petedunnite (CaZnSi2O6) [C2/c], Sb substituting for Si, 1 in 8 by HSE06 => unit cell dimension a 10.33 Å, b 9.047 Å, c-axis length 5.412 Å, mean distance between the dopant and its 4 nearest neighbours 2.017 Å, ΔV/V (per-atom volumes) 6.016 %